According to r2SCAN+rVV10, InGa3As4 in I-42m has a modulus of rigidity of 42 GPa and an E-modulus of 104 GPa. At the r2SCAN+rVV10 level, the (103) surface of BaSnAs2 in I-42d shows a surface energy of 0.66 J m⁻². At the DD-r2SCANH with spin-orbit coupling level, BeGaAsTe in P2221 shows a computed band gap of 2.14 eV. According to r2SCAN, Co8Ir15Zn9 in P3m1 has a mass density of 15.34 g cm⁻³, a formation energy ΔEcp relative to the most competing phases of 48 meV per atom, an E_coh of 5.02 eV/atom and a density of states at the Fermi level of 0.55 per eV per atom. According to r2SCAN+U, Sr4HfV3O12 in Im-3m has a magnetic moment per atom of 0.15 μ_B/atom. According to HSE06, BaZnSiO4 in P63 has a computed Eg (direct) of 5.51 eV and a bandgap calculated with spin–orbit coupling (SOC) of 5.46 eV. At the r2SCAN level, SrIr4Al2Si2 in I4/mmm shows a heat of formation of -0.97 eV/atom. At the r2SCAN+rVV10 level, CsSe3S3 in P-1 shows a modulus of rigidity of 4 GPa and an E-modulus of 11 GPa. At the r2SCAN level, CsCl-type TiRu shows a compression modulus of 230 GPa. According to r2SCAN, Ca2Co20CuB6 in Fm-3m has a compression modulus of 189 GPa. At the r2SCAN level, a neutral vacancy on the N sublattice in Hf13Mo3N16 in R3m (μ_N at the N-rich limit) shows a ΔEf of 1.84 eV. At the r2SCAN+rVV10 level, InSe in I4/mcm shows a magnetic moment per atom of 0.00 μ_B/atom. At the r2SCAN+rVV10 level, Ca3MoO6 in P21/c shows a compression modulus of 134 GPa. According to r2SCAN, the Li8HfO6(2-1-13) surface in R-3 has a CH4 adsorption energy ΔE_ads in the molecular state from r2SCAN of -0.10 eV. At the r2SCAN+rVV10 level, the Ba2CuScO3Te(001) surface in P4/nmm shows an ionization energy (IE) calculated with a semilocal XC functional of 1.94 eV and an electron affinity at the semilocal level of 0.53 eV. At the r2SCAN level, Sc4AsS4 in I4/m shows a mass density of 3.49 g cm⁻³, a formation energy ΔEcp relative to the most competing phases of 73 meV per atom, an E_coh of 5.43 eV/atom and a density of states at the Fermi level of 0.28 per eV per atom.